Calculated properties

| Compound | Symmetry | Case | Method | Remark | Highest zone-center phonon [cm-1] |
|---|---|---|---|---|---|
| ordered Sn0.125Si0.875 | R3 | at 1.5 GPa | PBEsol | without LO-TO splitting | 485 |
| InAlP2 | P-4m2 | -0.8% biaxial strain in the (001) plane | GFN1-xTB (tight binding) | without LO-TO splitting | 374 |
| VTa2NbC4 (vanadium tantalum niobium carbide) | Pmm2 | - | PET-OMAD-S (machine-learned potential) | without LO-TO splitting | 714 |
| MoWS2Te2 | P-6m2 | +1.5% biaxial strain in the (0001) plane | optB88-vdW | without LO-TO splitting | 391 |
| ZnAl2 | I4/mmm | at 4 GPa | PET-OMat-S (machine-learned potential) | without LO-TO splitting | 304 |
| TiSi (titanium monosilicide) | Fm-3m | - | PBE | without LO-TO splitting | 395 |
| rock-salt TiC | Fm-3m | - | PBE | without LO-TO splitting | 516 |
| GeTe | - | sheet | r2SCAN | without LO-TO splitting | 195 |
| ordered Sn0.125Ge0.125Si0.75 | R3m | - | PET-MAD-S 1.6 (machine-learned potential) | without LO-TO splitting | 478 |
| RuSi2 (ruthenium silicide) | Fm-3m | on the lattice of CoSi2 | PBEsol | without LO-TO splitting | 401 |
| rock salt lanthanum monophosphide | Fm-3m | on the lattice of LaSe | PBE | without LO-TO splitting | 146 |
| ordered Sn0.125Si0.875C | P3m1 | - | PET-OMAD-S (machine-learned potential) | without LO-TO splitting | 900 |